[r²SCAN] ZrSi₂ (zirconium disilicide) in #63, (101) slab, C49 structure, axes c < a < b, 13.0 Å slab, relaxed in the 1×1 cell, a cut that shares one atomic plane's atoms between the two sides, with Si outermost on one side and Zr and Si on the other, on the side cut with Zr and Si outermost, for the outermost Si atom (remark: may depend on the slab's thickness): vertical shift from the bulk lattice site (positive towards the vacuum) = 0.18 Å, displacement parallel to the surface from the ideal bulk site = 0.08 Å, Bader charge = -0.74 e, d_min(Si-Si) = 2.303 Å
[RPBE//rev-vdW-DF2] the reaction NH3* → NH2* + H* on Ir(111) precovered with 2.9 CH2CHCH2 per nm², 1.03 nm² cell: reverse activation barrier from the separately adsorbed products = 0.98 eV, E_TS relative to the gas-phase reactant = 1.26 eV, transition-state energy relative to that on the clean surface, both referenced to the gas phase = 0.61 eV
[ωB97M-V//ωB97X-D3(BJ)] product complex of the gas-phase ligand exchange Cu(P(CH3)3)(acac) + Al(CH3)3 → Cu(P(CH3)3)(CH3) + Al(acac)(CH3)2, singlet; acac: acetylacetonate (remark: not checked against measurements): enthalpy relative to the separated reactants at 298 K = -148.6 kJ/mol
[optB88-vdW//rev-vdW-DF2] the reaction Al(CH3CH(CH2)CH3)3* → Al(CH3CH(CH2)CH3)2* + CH3CH(CH2)CH3* on Al/Ni-terminated NiAl(110) precovered with 6.1 Cl per nm², 1.64 nm² cell (remark: the same calculation in rev-vdW-DF2 missed its lab check on clean surfaces' barriers; the saddle has no imaginary mode on a rigid slab; the layer rearranges into a higher form than its reference, and a lower one may exist; the search may have missed a lower arrangement of the layer; the saddle is mainly another motion than the bond's breaking; it binds differently on the clean surface): transition-state energy relative to that on the clean surface, both referenced to the gas phase = 0.28 eV
[r²SCAN] ZrB₂ (zirconium diboride) in #191, added Mg atom, B-site kick-out, with the displaced B kept in the cell: Mg magnetic moment = 0 Bohr magnetons, relaxation volume = 26.1 Å³, minimum Mg-B distance = 2.08 Å, minimum Mg-Zr distance = 2.64 Å
[r²SCAN+rVV10] cation-substituted wurtzite AlN with 25 Mg and 25 Hf atoms per 100 cation sites and all dopants in every other cation layer perpendicular to the c axis, unstressed, Al₂₄Mg₁₂Hf₁₂N₄₈ simulation cell, collective (uniform) polarization switching through a layered hexagonal intermediate structure: V‡ per cation site = 22.94 Å³, (c/a)_TS = 1.247, calculated E_gap (at the transition state) = 2.21 eV
[RPBE//rev-vdW-DF2] splitting of BH₂OC(CH₃)(CHC(CH₃)(O))* on Mo(110) into co-product adsorbates acetylacetonate (acac*) and BH₂*, acac: acetylacetonate (remark: a lower, chelated state may have been missed): E_a from the adsorbed reactant = 0.53 eV
[PBEsol with a finer k-mesh on r²SCAN+rVV10 geometries] a shorted capacitor of polar (Pca21) Hf0.5Zr0.5O2 (001) between Ti-ended TiN(111) electrodes, 8 cation planes thick, ordered alloy, rock-salt TiN strained to fit the film, single domain, polarization counted from cubic fluorite, with Ga in place of all the outermost cations and 1/2 O removed for each outermost cation at its top interface, at the bottom electrode (remark: the same calculation in r2SCAN+rVV10 missed its lab check; an interface reacted; includes any change in the interface's bonding): ferroelectric modulation of the electron barrier height (polarisation away from minus towards the electrode) = 0.54 eV
[r²SCAN] amorphous multicomponent oxide with In, Ga and Zn cations in a mole ratio of 4:1:1, In atom (bonded to 6 O; to 7 O without the defect; 2.61 Å from the defect) at an O vacancy (charge 0; the missing O was bonded to 3 In and 1 Zn; nearest metals In at 1.9 Å, In at 2.2 Å, Zn at 2.5 Å, In at 2.6 Å and Ga at 3.2 Å) (remark: such values missed their lab check, which had only other elements; a learned potential made the glass; the sign means little, as η is near 1): nuclear quadrupole interaction constant C_Q(¹¹⁵In) = -216 MHz, EFG tensor asymmetry = 0.91
[r²SCAN ΔSCF] amorphous SiO₂ sandwiched between Mo(110) electrodes with 1.8 additional O atoms/nm², O atom (bonded to 1 Si at 1.61 Å and 1 Ti at 1.89 Å with an angle of 99°; bonded to the added Ti; 3.3 Å into the amorphous SiO2 from the electrode's outer plane) at Ti on Si's site (2.5 Å into the amorphous SiO2 from the electrode's outer plane) in a stack (remark: atoms' shifts narrowly missed their lab check; one small model of the interface; the stack has a lower, rebuilt form; includes a wider rearrangement of the stack; a final state screened by an electron from the metal, up to 1 eV under the poorly screened one; the oxide's binding energies are probably too high): O 1s XPS peak position in binding energy (E_F = 0, calibrated to one measured peak) = 530.49 eV
[r²SCAN ΔSCF on r²SCAN+rVV10 geometries] 0.5 ML O(3-fold hollow)/W(110)-(2×1), C atom (in C6H18HfN3; bonded to 3 H and N; one of 6 alike) of the adsorbed product of the step Hf(NMe2)4 → Hf(NMe2)3* + NMe2*, adsorbate coverage of 0.88 per nm² (remark: its lab check passed, but had no case like this; the product may have lower forms): C 1s core-level binding energy (CLBE, Fermi-level reference, aligned to one measured peak) = 285.30 eV
[PBEsol on r²SCAN+rVV10 geometries] Ruddlesden-Popper Ba4Zr3O10, (001) film at -2% biaxial strain, space group Cmce, the ideal Ruddlesden-Popper cell's axes a ≤ b (remark: not checked against measurements; the Ruddlesden-Popper cell can't hold tilts that may lower it): average oxygen Born charge along a = -2.90 e, mean Born charge of oxygen in the b direction = -2.90 e, Born effective charge along c averaged over all O ions = -2.80 e
[rev-vdW-DF2] Hf substituting for B in free-standing single-layer h-BN (remark: such values missed their lab check): charge-state transition level (+/0) referenced to the VBM = 1.31 eV, (+1/0) charge transition level relative to the vacuum level = -4.66 eV
[r²SCAN+rVV10] OH-covered am-Al₂O₃ in a rearranged geometry, with 1.8 × 10¹⁴ OH/cm² replaced by F, reaction OH(surface) + HF(g) → F(surface) + H2O(g), 1.11 nm² surface cell (remark: not checked against measurements; a lower structure may exist; one patch of a glass that a learned potential made): mean energy of reaction for raising the coverage from 0.9 per nm² to this value = -0.36 eV
[r²SCAN-D4/SMD//B3LYP-D4] Hf–O bond cleavage by HF in the hafnium silicate cluster model Hf(OH)₃-OSi(OH)₃ in aqueous solution, extra explicit waters: 3, etchant: 1 M, path: new group binds to the metal first (remark: this method missed its lab check; includes the metal's uptake of water; the metal may hold too few waters; forms with a further bridge, which can be much lower, were left out): ΔG‡(TS1) vs. separated reactants (Hf–F formation, 25 °C) = -23.9 kJ/mol, TS3 free energy vs. free reactants (Hf-O bond rupture, 25 °C) = -33.0 kJ/mol
[r²SCAN+rVV10] Pca2_1 Hf₀.₅Zr₀.₅O₂(111) ferroelectric capacitor with Ir(111) electrodes under short-circuit boundary conditions, 6 cation planes thick, ordered alloy, fcc Ir strained to fit the film, abrupt single-domain model, polarization counted from cubic fluorite, with 1/2 O added for each outermost cation at its top interface, polarized away from the top interface (remark: the same calculation in HSE06 missed its lab check): electron Schottky barrier height with polarization pointing away from the interface = 2.92 eV, electron barrier Φ_e at the interface with positive bound polarization charge = 2.31 eV, hole barrier height for polarization directed away from the interface = 1.64 eV, E_F − E_V at the interface that the polarisation points towards = 2.25 eV